formula & theory & remark & result \\
\hline
KSbO3/Ba0.5Pb0.5Hf0.25Ti0.75O3 heterojunction grown on SrTiO3(001) & a dielectric-dependent hybrid + spin-orbit coupling & - & hole barrier from the first layer into the second -1.217 eV; computed first layer's gap 1.436 eV; computed second layer's gap 2.580 eV \\
β-In0.25Ga1.75O3/β-Ga2O3 on β-AlIn0.5Ga0.5O3(010) & a dielectric-dependent hybrid + spin-orbit coupling & this method failed a lab check: barrier for holes & hole barrier from the first layer into the second -0.046 eV \\